DFT results

We ran HSE06 on an As dangling bond (backed by one As, one Ga and one In) near the interface of Al2O3 on As-terminated In0.5Ga0.5As(001) (1.4 Å into the In0.5Ga0.5As from interface 2, the lower As-terminated (001) face of In0.5Ga0.5As against Al2O3, total charge +1, reaction: As-H + H on an anion → bare As + H2) (remark: one path at one site in one model; the bonds that change differ from those named; not checked against measurements) and found that its reactant-state energy relative to the separated neutral dangling bond, H$_2$ gas molecule and hole at the top of the In$_{0.5}$Ga$_{0.5}$As valence band is -0.19 eV.